compound & space group & case & functional & remark & surface energy per unit area [J/m2] & expt. \\
\hline
CaBGeP (1 0 0) surface & P4/nmm & 8.0-Å-thick slab & DFT-LDA & doubtful: it includes the strain energy of another functional's geometry & 0.82 & - \\
fluorite-type Al2Cu (1 1 1) surface & Fm-3m & 16.5-Å-thick slab & GGA-PBEsol & - & 1.39 & - \\
MgCuO3 (0001) surface & R-3 & 18.2-Å-thick slab & r2SCAN+D3(BJ) & doubtful: it includes the strain energy of another functional's geometry & 1.05 & - \\
zinc-blende indium monoarsenide (1 1 0) surface & - & 13.1-Å-thick slab & WC & doubtful: it includes the strain energy of another functional's geometry & 0.53 & surface energy = 0.43 J/m² (single crystal, (110) face, indentation) \\